Simulation summary

bare α-Al2O3(0001), surface Al atom (bonded to 4 O; 1.9 Å below the adsorbate-free surface's top heavy atom) beside the adsorbed product of the step SiCl3* → SiCl2* + Cl* (earlier: Si2Cl6 dissociates at its bond to SiCl3; SiCl3 = trichlorosilyl), coverage 0.73 per nm² by r2SCAN ΔSCF on r2SCAN+rVV10 geometries (remark: its lab check passed, but had no case like this; the product may have lower forms) → Al 2p3/2 core-level shift with respect to the substrate line 1.14 eV, Al 2p3/2 XPS shift due to initial-state effects, measured from the substrate's own peak 1.04 eV, ΔBE_final(Al 2p3/2) vs. substrate peak 0.10 eV